First-principles data

r²SCAN gives an In atom (with a share of the trapped electrons; neighbours O at 2.10, 2.13, 2.15 and 2.20 Å; nearest metal Ga at 2.97 Å; 3.29 Å from the defect) at interstitial H (charge -1; as a hydroxyl; nearest metals Zn at 2.4 Å, Ga at 2.4 Å, Zn at 2.7 Å, In at 3.1 Å and In at 3.3 Å) in glassy InGaZnO₄ (remark: such values missed their lab check, which had only other elements; a learned potential made the glass; metals trap two of the electrons, and in HSE06 such forms are almost never as stable as charge +1; includes a lasting rearrangement of the glass) an indium-115 quadrupolar coupling C_Q of 241 MHz and a quadrupolar asymmetry parameter ηQ of 0.31.